First-principles data

Within GGA-PBEsol, Ir2Sn3 in C2/c is found to have a volume of 21.3 Å³/atom.
Within HSE06 hybrid DFT, Pd3Cu2Sb in No. 10 is found to have a volume of 14.9 Å³/atom.
Within PET-OMat-S (machine-learned potential), Mg5Ag6Cd in No. 12 is found to have a volume of 18.7 Å³/atom.
BeZn3Te3S in No. 160 was studied in GGA-PBEsol, where its volume equals 24.1 Å³/atom.
SrNi2Zn3 in No. 191 was studied in r2SCAN meta-GGA, where its volume equals 16.4 Å³/atom.
CdSnWO6 in P42nm was studied in GGA-PBEsol, where its volume equals 12.4 Å³/atom.
Fe3Pt2Ni in P4/mmm was studied in GGA-PBEsol, where its volume equals 12.6 Å³/atom.
Within r2SCAN meta-GGA, ScZr4Cu in P4/mmm is found to have a volume of 21.5 Å³/atom.
Y3ScAl4 in No. 229 was studied in r2SCAN meta-GGA, where its volume equals 22.4 Å³/atom.
Within GGA-PBEsol, Ta4VRe6Si in Amm2 is found to have a volume of 15.2 Å³/atom.
CaIrO4 in No. 14 was studied in MACE-MPA-0 (machine-learned potential), where its volume equals 12.3 Å³/atom.
Within vdW-DF2, Ti3Nb3GeSi2 in No. 189 is found to have a volume of 17.0 Å³/atom.
Within HISS, YbNi2As2 in No. 69 is found to have a volume of 15.8 Å³/atom.
Within MACE-MPA-0 (machine-learned potential), Ti3Mn5In in No. 44 is found to have a volume of 13.7 Å³/atom.
Within GGA-PBEsol, CaCu4Al8 in I4/mmm is found to have a volume of 15.1 Å³/atom.
Co2Pt2Rh3 in No. 8 was studied in SevenNet-l3i5 (machine-learned potential), where its volume equals 13.8 Å³/atom.